Simulation summary

## La5As2O10Cl in C2/m
hybrid DFT (HSE06) results
calculated band gap: 4.54 eV

## pseudowollastonite-type SrGeO3 in C2/c
DFT (r2SCAN) results
mean electron effective mass: 0.46 electron masses